compound	space group	system	theory	remark	result
NiAl (nickel monoaluminide)	Pm-3m	freestanding 1.21-nm-thick (110)-oriented thin film, 6 atomic layers, with 8.6 N atoms/nm² adsorbed in an ordered layer on the top face, 300 K, current along [1-10]	PBEsol on rescaled r2SCAN geometries	not checked against measurements	ballistic conductance per width 8.32 G₀/nm; ballistic conductance per cross-sectional area 0.531 ×10¹⁵ S/m²; ratio to the bulk's ballistic conductance per area 0.515; ratio to the bulk's conductivity (at the same constant relaxation time) 0.276; ratio to the clean film's ballistic conductance (along the same crystal direction) 0.596
Rh (metallic rhodium)	Fm-3m	freestanding 1.14-nm-thick (100)-oriented thin film, 6 atomic layers, with 6.9 F atoms/nm² adsorbed in an ordered layer on the top face, 300 K, current along [011]	RPBE on rescaled r2SCAN geometries	not checked against measurements	ballistic conductance per width (Fermi level shifted by -0.2 eV) 20.5 G₀/nm; ballistic conductance per width (Fermi level shifted by -0.1 eV) 19.6 G₀/nm; ballistic conductance per width (Fermi level shifted by +0.1 eV) 17.7 G₀/nm; ballistic conductance per width (Fermi level shifted by +0.2 eV) 17.9 G₀/nm
NiSi2 (nickel disilicide)	Fm-3m	freestanding 1.55-nm-thick (111)-oriented thin film, 15 atomic layers, both faces Si-terminated and cut 0.78 Å above the next Ni layer, 300 K, current along [10-1]	RPBE on rescaled r2SCAN geometries	not checked against measurements	ballistic conductance per width (Fermi level shifted by -0.2 eV) 8.49 G₀/nm; ballistic conductance per width (Fermi level shifted by -0.1 eV) 9.45 G₀/nm; ballistic conductance per width (Fermi level shifted by +0.1 eV) 10.6 G₀/nm; ballistic conductance per width (Fermi level shifted by +0.2 eV) 10.8 G₀/nm
NbP (niobium monophosphide)	I41md	freestanding 0.66-nm-thick (112)-oriented thin film, 6 atomic layers, unlike faces with the top one Nb-terminated, 300 K, current along [11-1]	PBEsol on rescaled r2SCAN geometries	not checked against measurements; functionals differ widely on its moments	ballistic conductance per width 3.41 G₀/nm; ballistic conductance per cross-sectional area 0.406 ×10¹⁵ S/m²; ratio to the bulk's ballistic conductance per area 10.6; ratio to the bulk's conductivity (at the same constant relaxation time) 5.41